Computed values

PuFeSi2 (space group Cmcm) was studied in r²SCAN, where its V/N equals 16.9 Å³/atom.
Within r²SCAN, Pr2CoGa4Si2 (space group I4/mmm) is found to have a G of 59 GPa and a modulus of elasticity in tension of 144 GPa.